formula & system & functional & remark & deformation energy of the surface [eV] & deformation energy of the adsorbate [eV] & adsorbate-surface interaction energy relative to the deformed fragments [eV] & dispersion component of the adsorption energy from the nonlocal correlation functional [eV] \\
\hline
SiMe4 adsorbed on 4H-SiC(0001), with one OH on each top Si atom & 1.02 intact molecules per nm² & r2SCAN+rVV10 & an idealized termination & 0.00 & 0.01 & -0.36 & -0.27 \\